According to r²SCAN, the Zr$_{\mathrm{Si}}$ defect in beta-Si$_3$N$_4$ (net spin moment: 0 μB for charge 0, 1 μB for charge -1) (remark: such values missed their lab check) has a structural relaxation energy of the q = 0 state from the atomic positions of the q = -1 state of 0.93 eV, a S (q = 0, from the q = -1 geometry) of 18, an accepting-mode phonon energy ħΩ for charge state 0, along the 0/-1 configuration coordinate of 43 meV, a structural relaxation energy of the q = -1 state from the atomic positions of the q = 0 state of 0.78 eV, a S (q = -1, from the q = 0 geometry) of 16 and an accepting-mode phonon energy ħΩ for charge state -1, along the 0/-1 configuration coordinate of 40 meV.
According to r²SCAN, the Vac$_{\mathrm{O}}$-S$_{\mathrm{O}}$ complex in alpha-quartz SiO$_2$ (overall spin moment 1 μB when the defect charge is +1, 0 μB when it is 0, metastable arrangement when it is +1) (remark: one charge is never the lowest (negative U); such values missed their lab check) has a structural relaxation energy of the q = +1 state from the atomic positions of the q = 0 state of 0.84 eV, a S (q = +1, from the q = 0 geometry) of 16, an accepting-mode phonon energy ħΩ for charge state +1, along the +1/0 configuration coordinate of 37 meV, a structural relaxation energy of the q = 0 state from the atomic positions of the q = +1 state of 1.01 eV, a S (q = 0, from the q = +1 geometry) of 18 and an accepting-mode phonon energy ħΩ for charge state 0, along the +1/0 configuration coordinate of 43 meV.
At the DD-r²SCAN level, the Vac$_{\mathrm{O}}$-Hf$_{\mathrm{In}}$ complex in monoclinic InGaZnO$_4$ (space group P2/m) (cation-ordered cell, In site with 6 O neighbours (mean In–O 2.19 Å), O site with 1 Ga + 3 In neighbours (mean 2.15 Å), total moment 0 μB at q = +3 and 1 μB at q = +2) (remark: one charge is never the lowest (negative U); the pair isn't bound at some charges; from an extrapolated curve; such values missed their lab check) shows a structural relaxation energy of the q = +2 state from the atomic positions of the q = +3 state of 0.97 eV and a S (q = +2, from the q = +3 geometry) of 40.
According to HSE, the As$_{\mathrm{O}}$ defect in beta-Ga$_2$O$_3$ (space group C2/m) (O site in a shell of 3 Ga, mean radius 1.91 Å, charge states +3 and +2 with net moments of 0 μB and 1 μB respectively, the +3 state being metastable) (remark: it has rearranged away from the named sites; one charge is never the lowest (negative U); such values missed their lab check) has a structural relaxation energy of the q = +3 state from the atomic positions of the q = +2 state of 1.98 eV, a S (q = +3, from the q = +2 geometry) of 41, an accepting-mode phonon energy ħΩ for charge state +3, along the +3/+2 configuration coordinate of 45 meV and an accepting-mode phonon energy ħΩ for charge state +2, along the +3/+2 configuration coordinate of 27 meV.
According to HSE, the Si$_{\mathrm{i}}$ defect in 4H-SiC (overall spin moment 0 μB when the defect charge is +4, 1 μB when it is +3, metastable arrangement when it is +4) (remark: one charge is never the lowest (negative U); an unsure charge correction; such values missed their lab check) has a structural relaxation energy of the q = +4 state from the atomic positions of the q = +3 state of 0.34 eV, a S (q = +4, from the q = +3 geometry) of 6.5, an accepting-mode phonon energy ħΩ for charge state +4, along the +4/+3 configuration coordinate of 44 meV, a structural relaxation energy of the q = +3 state from the atomic positions of the q = +4 state of 0.38 eV, a S (q = +3, from the q = +4 geometry) of 6.7 and an accepting-mode phonon energy ħΩ for charge state +3, along the +4/+3 configuration coordinate of 48 meV.
According to HSE, the P$_{\mathrm{Si}}$ defect in hafnon (HfSiO$_4$) (net spin moment: 1 μB for charge 0, 0 μB for charge -1) (remark: one charge is never the lowest (negative U); it has rearranged away from the named sites; such values missed their lab check) has a structural relaxation energy of the q = 0 state from the atomic positions of the q = -1 state of 3.02 eV and a structural relaxation energy of the q = -1 state from the atomic positions of the q = 0 state of 2.33 eV.
At the r²SCAN level, the C$_{\mathrm{O}}$ defect in m-HfO$_2$ (at the O site with 4 Hf neighbors (average distance 2.20 Å), spin moment 0 μB in the 0 charge state and 1 μB in the -1 charge state) (remark: one charge is never the lowest (negative U); the spin is unsure; a lower electronic state was found; such values missed their lab check) shows a structural relaxation energy of the q = 0 state from the atomic positions of the q = -1 state of 1.66 eV.
At the DD-r²SCAN level, the N$_{\mathrm{Si}}$ defect in c-Si (net spin moment: 0 μB for charge +1, 1 μB for charge 0) (remark: such values missed their lab check) shows a structural relaxation energy of the q = +1 state from the atomic positions of the q = 0 state of 0.40 eV, a S (q = +1, from the q = 0 geometry) of 11, an accepting-mode phonon energy ħΩ for charge state +1, along the +1/0 configuration coordinate of 35 meV, a structural relaxation energy of the q = 0 state from the atomic positions of the q = +1 state of 0.34 eV, a S (q = 0, from the q = +1 geometry) of 16 and an accepting-mode phonon energy ħΩ for charge state 0, along the +1/0 configuration coordinate of 21 meV.
At the r²SCAN level, the Pt$_{\mathrm{Hf}}$ defect in monoclinic HfZrO$_4$ (space group Pc) (net spin moment: 1 μB for charge -3, 0 μB for charge -4) (remark: it has rearranged away from the named sites; one charge is never the lowest (negative U); such values missed their lab check) shows a structural relaxation energy of the q = -3 state from the atomic positions of the q = -4 state of 1.35 eV and a structural relaxation energy of the q = -4 state from the atomic positions of the q = -3 state of 1.42 eV.
According to HISS, F on N's site next to a vacancy of Ga in wurtzite GaN (space group P63mc) (net spin 1 μB at charge +2 and 2 μB at charge +1) (remark: the spin is unsure; may be a broken-symmetry spin state; such values missed their lab check) has a structural relaxation energy of the q = +2 state from the atomic positions of the q = +1 state of 0.74 eV, a S (q = +2, from the q = +1 geometry) of 18, an accepting-mode phonon energy ħΩ for charge state +2, along the +2/+1 configuration coordinate of 36 meV, a structural relaxation energy of the q = +1 state from the atomic positions of the q = +2 state of 0.72 eV, a S (q = +1, from the q = +2 geometry) of 17 and an accepting-mode phonon energy ħΩ for charge state +1, along the +2/+1 configuration coordinate of 37 meV.
According to DD-r²SCAN, O on N's site in BN (space group F-43m) (net spin 0 μB at charge +1 and 1 μB at charge 0) (remark: one charge is never the lowest (negative U); from an extrapolated curve; such values missed their lab check) has a structural relaxation energy of the q = 0 state from the atomic positions of the q = +1 state of 1.01 eV and a S (q = 0, from the q = +1 geometry) of 14.
At the DD-r²SCAN level, the Mo$_{\mathrm{In}}$ defect in cubic In$_2$O$_3$ (at the In site with 6 O neighbors (average distance 2.19 Å), spin moment 0 μB in the +3 charge state and 1 μB in the +2 charge state) (remark: such values missed their lab check) shows a structural relaxation energy of the q = +3 state from the atomic positions of the q = +2 state of 0.92 eV, a S (q = +3, from the q = +2 geometry) of 19, an accepting-mode phonon energy ħΩ for charge state +3, along the +3/+2 configuration coordinate of 43 meV, a structural relaxation energy of the q = +2 state from the atomic positions of the q = +3 state of 0.96 eV, a S (q = +2, from the q = +3 geometry) of 21 and an accepting-mode phonon energy ħΩ for charge state +2, along the +3/+2 configuration coordinate of 42 meV.
At the r²SCAN level, the C$_{\mathrm{i}}$ defect in alpha-Al$_2$O$_3$ (net spin moment: 1 μB for charge -1, 0 μB for charge -2) (remark: such values missed their lab check) shows a structural relaxation energy of the q = -1 state from the atomic positions of the q = -2 state of 1.58 eV, a S (q = -1, from the q = -2 geometry) of 35, an accepting-mode phonon energy ħΩ for charge state -1, along the -1/-2 configuration coordinate of 38 meV, a structural relaxation energy of the q = -2 state from the atomic positions of the q = -1 state of 1.97 eV, a S (q = -2, from the q = -1 geometry) of 32 and an accepting-mode phonon energy ħΩ for charge state -2, along the -1/-2 configuration coordinate of 57 meV.
According to HSE, Ca on Al's site in wurtzite AlN (space group P63mc) (net spin 1 μB at charge 0 and 0 μB at charge -1) (remark: such values missed their lab check) has a structural relaxation energy of the q = 0 state from the atomic positions of the q = -1 state of 0.66 eV, a S (q = 0, from the q = -1 geometry) of 12, an accepting-mode phonon energy ħΩ for charge state 0, along the 0/-1 configuration coordinate of 46 meV, a structural relaxation energy of the q = -1 state from the atomic positions of the q = 0 state of 0.83 eV, a S (q = -1, from the q = 0 geometry) of 14 and an accepting-mode phonon energy ħΩ for charge state -1, along the 0/-1 configuration coordinate of 50 meV.